Calculated properties

Compound; Functional; Calculated band gap Eg of AlN [eV]
In0.125Al0.6875Ga0.1875N/AlN on AlN(0001); HSE06 + SOC; 5.636